Formula & Space group & System & Functional & Remark & Result \\
\hline
zirconium silicide (ZrSi₂) & Cmcm & Ti solute, rich limits from the elemental reference phases or the onset of spontaneous vacancy formation, neglecting secondary compound phases & PBEsol on r2SCAN geometries & not checked against measurements & equilibrium activation energy for diffusion by the interstitial mechanism, relative to its most stable site (Zr-rich limit) 3.89 eV; equilibrium activation energy for diffusion by the interstitial mechanism, relative to its most stable site (Si-rich limit) 5.28 eV \\
NbSi2 & P6222 & dissolved Ta, rich limits set by the pure elements or spontaneous vacancies, ignoring other compounds & r2SCAN meta-GGA & not checked against measurements & equilibrium activation energy for diffusion by the interstitial mechanism, relative to its most stable site (Nb-rich limit) 5.40 eV; equilibrium activation energy for diffusion by the interstitial mechanism, relative to its most stable site (Si-rich limit) 7.01 eV \\